DFT-r2SCAN predicts that the (100) facet of TlNi$_3$O$_6$ (#12) (9.4 Å thick film) has a maximum site-projected spin moment of 0.929 Bohr magnetons.
DFT-HSE06 predicts that Sb$_{Te}$ in Ag$_2$GeSeTe$_2$ (#8) (1 of 12 replaced) has a calculated largest E$_g$ near the Fermi energy of 0.301 eV and a calculated gap between the highest occupied and lowest unoccupied levels of 0.000 eV.
SCAN predicts that neutral Va$_{Sn}$ in HfSnO$_4$ (#119) (30-atom cell, μ$_i$ = μ$_i$(pure element)) (remark: doubtful: it includes the strain energy of another functional's geometry) has a formation enthalpy of 12.0 eV.
SevenNet-l3i5 (machine-learned potential) predicts that neutral Co$_{Y}$ (next to 8 Ni) in Y$_3$CoNi$_2$ (#123) (24-atom cell, μ$_i$ = μ$_i$(pure element)) has a formation enthalpy of 1.9 eV.
HISS gives the (10-10) facet of In$_2$AlN$_3$ (#164) (8.2 Å thick film) a vacuum work function of 5.3 eV.
DFT-PBEsol predicts that the (11-20) facet of YSc$_2$N (#166) (4.9 Å thick film) has a surface energy σ of 1.5 J/m².
SCAN+rVV10 predicts that the (11-20) facet of InB$_2$P$_2$As (#156) (3.5 Å thick film) has an ionization potential (IP) of 5.7 eV.
DFT-HSE06 predicts that the (101) facet of Hf$_4$MoGe$_3$ (#140) (11.7 Å thick film) has a density of states within about 0.2 eV of the Fermi energy of 0.410 states/eV per atom.